{"formula": "SnPbSeTe(1 0 0) surface", "sg": "P4/nmm, tetragonal", "case": "t_film = 8.8 Å", "xc": "r²SCAN", "IP [eV]": 4.51}
{"formula": "tetragonal Cu₂S(0 0 1) surface", "case": "t_film = 10.4 Å", "xc": "HSE06", "IP [eV]": 5.27}
{"formula": "GaAl₂P₃(112̄0) surface", "sg": "P3m1, trigonal", "case": "t_film = 7.7 Å", "xc": "HSE06@PBE", "IP [eV]": 6.10}
{"formula": "Ca2Cl3Br", "sg": "P-6m2", "case": "(11-20) surface, 9.4 Å film", "xc": "PBE+D3(BJ)", "IP [eV]": 5.94}